{"formula": "cubic TiRu", "sg": "Pm-3m", "case": "C bound to the Ti vacancy, C next to 4 Ru and 1 Ti", "xc": "r2SCAN+rVV10 on rescaled r2SCAN geometries", "remark": "not checked against measurements", "binding energy of interstitial C to the vacancy (positive if they attract, without zero-point energy) [eV]": 0.53, "binding energy of interstitial C to the vacancy (positive if they attract, with zero-point energy from r2SCAN) [eV]": 0.57}
{"formula": "cubic NiSi2", "sg": "Fm-3m", "case": "C bound to the Ni vacancy, C next to 4 Si", "xc": "RPBE on rescaled r2SCAN geometries", "remark": "not checked against measurements", "binding energy of interstitial C to the vacancy (positive if they attract, without zero-point energy) [eV]": 1.42, "binding energy of interstitial C to the vacancy (positive if they attract, with zero-point energy from r2SCAN) [eV]": 1.43}